Calculations on Sr5Ir2Zn5 [C2/m] with r²SCAN yield an absorptive part of the interband relative permittivity at 3 eV of 9.8 and an absorptive part of the interband relative permittivity at 5 eV of 2.8.
With r²SCAN, we obtain for InZn13 [Fm-3c] an absorptive part of the interband relative permittivity at 3 eV of 15 and an absorptive part of the interband relative permittivity at 5 eV of 2.2.
With r²SCAN+rVV10, we obtain for HfSiTe [P4/nmm] an absorptive part of the interband relative permittivity at 3 eV of 12 and an absorptive part of the interband relative permittivity at 5 eV of 13.
With r²SCAN, we obtain for ScAg7Zn5 [Imm2] an absorptive part of the interband relative permittivity at 3 eV of 10 and an absorptive part of the interband relative permittivity at 5 eV of 4.4.